RPBE//rev-vdW-DF2 gives SiH4* → SiH3* + H* on Rh(111) with 2.5 Me-amd per nm² (1.57 nm² cell, Me-amd: N,N'-dimethylacetamidinate) (remark: not checked against measurements; it may split as it lands; a bond is so stretched that an adsorbate may be little more than its pieces) a reaction energy at infinite separation of the adsorbed species of -1.80 eV.
RPBE//rev-vdW-DF2 predicts that CH3CH2OH* → CH2CH2OH* + H* on Ru(0001) with 1.9 chd per nm² (1.59 nm² cell, chd: 1,3-cyclohexadiene) (remark: not checked against measurements) has a reaction energy at infinite separation of the adsorbed species of 0.28 eV.
optB88-vdW//rev-vdW-DF2 predicts that the reaction Ni(EtCp)2* → Ni(EtCp)* + (EtCp)* on Al-terminated Ni2Al3(10-11) (remark: this method puts whole depositions too far uphill) has a reaction energy at infinite separation of the adsorbed species of -3.24 eV.
rev-vdW-DF2//r2SCAN+rVV10 predicts that the etch step (*Ge)(*GeH)2Ge• + ClF3(g) → (*Ge)(*GeH)2GeF + ClF2(g) (the dangling bond taking F from ClF3) on Ge(110) surface with each topmost Ge atom bonded to one H atom (1.36 nm² surface cell) (remark: not checked against measurements; a structure isn't fully relaxed; other bonds change too) has a ΔE (separated reactants → separated products) of -2.65 eV and an E_des of the gaseous product of 1.90 eV.
r2SCAN+rVV10//rev-vdW-DF2 gives the reaction Al(CH3)2F* → Al(CH3)F* + CH3* on Al-terminated D023-ZrAl3(110) (remark: this method puts whole depositions too far uphill) a reaction energy at infinite separation of the adsorbed species of 0.10 eV.
RPBE//r2SCAN+rVV10 predicts that the reaction SbH* → Sb* + H* (decomposition of an adsorbed fragment; the group's H moves to a surface Ge atom that is bonded to its site) bridging neighbouring atoms of two dimers in one row (Ge and Ge) on Si(001)-2×1 topped by a layer of Ge and otherwise clean (2.36 nm² supercell) (remark: not checked against measurements; a state with two lone dangling bonds may have a lower, spin-polarized form) has an energy of reaction of -0.24 eV.
r2SCAN+rVV10//rev-vdW-DF2 predicts that the reaction Ti(CH3CH(CH2)O)(CH3CH(CH3)O)* → Ti(CH3CH(CH3)O)* + CH3CH(CH2)O* on Si/Ti-terminated Ti5Si3(0001) (remark: this method puts whole depositions too far uphill; run without spin, with rev-vdW-DF2's change with spin added; the program warned about an electronic state) has a reaction energy at infinite separation of the adsorbed species of 0.50 eV.
r2SCAN+rVV10 predicts that the reaction SiCl3* + H* → SiCl2* + HCl(g) (elimination from an adsorbed fragment; the group's Cl leaves with the other site's H) at two neighbouring atoms of a step's edge (Si-SiCl3 and Si-H) on otherwise H-saturated Si(001)(2×1) containing SB steps without rebonding (4.73 nm² surface cell) (remark: not checked against measurements; the path's product lies well above the lowest) has a reaction energy with products at infinite separation of 2.91 eV, an energy of reaction to the adsorbed products (desorption not included) of 2.65 eV and a ΔE_des of the gaseous product of 0.26 eV.